{"compound": "orthorhombic Sr-Mg-Ag compound Sr2Mg5Ag5", "space_group": "Pmmm", "method": "DFT (r2SCAN)", "formation energy per atom [eV atom⁻¹]": -0.2}